First-principles data

| formula | functional | energy relative to the initial configuration [eV] |
|---|---|---|
| Si: the Si(001) surface with 1 F, 1 Ge and 1 H added, and 1 Si removed, structure a2f45d | r²SCAN | -4.48 |